Calculated properties

* PtSe2 on WSeTe: HSE06 with r2SCAN's spin-orbit shift computed lower sheet's gap 1.49 eV, computed upper sheet's gap 1.74 eV
* PbO on Cu2WS4: HSE06 with r2SCAN's spin-orbit shift computed lower sheet's gap 2.48 eV, computed upper sheet's gap 3.56 eV
* GaSe/BiI₃ heterobilayer: HSE06 with r2SCAN's spin-orbit shift computed lower sheet's gap 2.16 eV, computed upper sheet's gap 2.98 eV
* WSTe on MoTeSe: HSE06 with r2SCAN's spin-orbit shift computed lower sheet's gap 1.59 eV, computed upper sheet's gap 1.65 eV